With r²SCAN, we obtain for Sr5Ru4O15 [P-3c1] an energy span of the magnon dispersion of 81 meV and a lowest magnon velocity of 18 km s⁻¹.
Calculations on electrons as charge carriers in Ca2Bi2O5 [P-1] with r²SCAN+SOC yield a Seebeck coefficient at room temperature and a carrier concentration of 1e+21 cm⁻³ of -28 μV K⁻¹.